Calculations on a film, in (001) orientation, of SrPd<sub>4</sub>Bi<sub>2</sub> (about 11 Å thick (on the ordered crystal's own axes), with Sb for the outermost Bi) with PBEsol yield a density of states within about 0.2 eV of the Fermi level of 0.632 states/eV per atom.